According to DFT-r2SCAN, the O-In pair (O_i–In_Ga) in beta-Ga2O3 (charge-state-specific ground-state geometry) (remark: the pair may not be bound; the supercell may bias an open shell's anisotropy; not checked against measurements) has a strain derivative of the defect formation energy, dE_f/dε, for biaxial tension in the (001) plane, q = +1, EF at the VBM of -234 meV/% and a dE^f/dε under [100] uniaxial tension, charge state +1, EF = EV of -31 meV/%.
At the DFT-HSE06 level, the Y-C pair (Y_Al–C_O) in alpha-Al2O3 (space group R-3c) (charge-state-specific ground-state geometry) (remark: the supercell may bias an open shell's anisotropy; not checked against measurements) shows a strain derivative of the defect formation energy, dE_f/dε, for biaxial tension in the (001) plane, q = -1, EF at the VBM of -673 meV/%, a strain sensitivity of the defect formation energy under [100] uniaxial tensile stress, signed minimum over orientations (q = -1, Fermi level at VBM) of -249 meV/% and a formation energy change per unit tensile strain under [100] uniaxial stress, highest value over orientations, q = -1, EF at the valence band maximum of -225 meV/%.
At the DFT-HSE06 level, the Lu-F pair (Lu_Hf–F_O) in baddeleyite-type HfO2 (charge-state-specific ground-state geometry) (remark: the supercell may bias an open shell's anisotropy; not checked against measurements) shows a strain derivative of the defect formation energy, dE_f/dε, for biaxial tension in the (001) plane, q = +1, EF at the VBM of -78 meV/% and a dE^f/dε under [100] uniaxial tension, charge state +1, EF = EV of -18 meV/%.
According to DFT-r2SCAN, the Hf-Hf pair (Hf_Si–Hf_Si) in alpha-quartz SiO2 (space group P3_221) (charge-state-specific ground-state geometry) (remark: the supercell may bias an open shell's anisotropy; not checked against measurements) has a strain derivative of the defect formation energy, dE_f/dε, for biaxial tension in the (001) plane, q = -1, EF at the VBM of -192 meV/%, a strain sensitivity of the defect formation energy under [100] uniaxial tensile stress, signed minimum over orientations (q = -1, Fermi level at VBM) of -129 meV/% and a formation energy change per unit tensile strain under [100] uniaxial stress, highest value over orientations, q = -1, EF at the valence band maximum of -50 meV/%.
At the HSEsol level, Zn on Sn's site next to interstitial H in rutile SnO2 (space group P42/mnm) (in its lowest form at each charge) (remark: the supercell may bias an open shell's anisotropy; not checked against measurements) shows a slope of the defect formation energy versus biaxial strain in the (001) plane (tensile positive) for charge state 0 of -86 meV/%, a minimum ∂E_form/∂ε over orientations, uniaxial tension along [100] with lateral relaxation, charge state 0 of -21 meV/% and a highest slope of formation energy vs. tensile strain among defect orientations, uniaxial stress along [100], charge 0 of -13 meV/%.